At the rev-vdW-DF2 level, the reaction SiH2Cl2* → SiHCl2* + H* on Si-terminated C54-TiSi2(111) precovered with 3.9 (Cp) per nm² (slab cell with a surface area of 1.82 nm²) (remark: this method missed its lab check on clean surfaces' barriers; the layer has a lower arrangement that the search missed; the barrier may be too high, as the path starts above the reactants' lowest state; the surface itself rearranges; the layer rearranges into a higher form than its reference, and a lower one may exist; the saddle is mainly another motion than the bond's breaking) shows an E_TS − E_IS, with the adsorbed reactant as initial state of 0.98 eV and an energy of the activated complex relative to the reactant in the gas phase of 0.63 eV.
According to HSE06 at r²SCAN's lattice, a defect pair of a magnesium substitutional on silicon and interstitial fluorine in 4H-SiC (4H polytype, charge +1, C1 but nearly Cs symmetry, local vibrational mode: the highest of 5, mostly of atoms other than the defect's F and Mg, in a phonon gap) (remark: its lab check passed, but had no case like this; the ground state's spin is unsure) has a ν_harm of 713 1/cm.